DFT results

With detailed balance with unit sticking on rev-vdW-DF2, we obtain for cyclo[CH2CH2CH2CH2CHCH] adsorbed on Co(0001) (remark: this method missed its lab check on binding energies) a log10(k_des/s⁻¹) at 200 °C of 5.9, a log10(k_des/s⁻¹) at 300 °C of 7.9 and a log10(k_des/s⁻¹) at 400 °C of 9.3.
With HSE06 on r2SCAN geometries, we obtain for an O atom (neighbours Ga at 1.96 Å (which has 5 O), In at 2.10 Å (6 O), In at 2.27 Å (5 O), In at 2.37 Å (4 O); 2.84 Å from the defect) at an O vacancy (charge +1; the missing O was bonded to 2 In and 1 Ga; nearest metals In at 2.0 Å, Ga at 3.1 Å, In at 3.1 Å, Ga at 3.2 Å and Ga at 3.2 Å) in amorphous In-Ga oxide (In:Ga = 1:1) (remark: not checked against measurements; a learned potential made the glass; this form is never the stable one in HSE06) an isotropic ¹⁷O hyperfine constant a_iso of -71.0 MHz, a principal ¹⁷O hyperfine coupling constant of smallest magnitude of -61.7 MHz, an intermediate-magnitude principal value of the ¹⁷O hyperfine tensor of -61.8 MHz and an oxygen-17 principal hyperfine parameter A of largest magnitude of -89.4 MHz.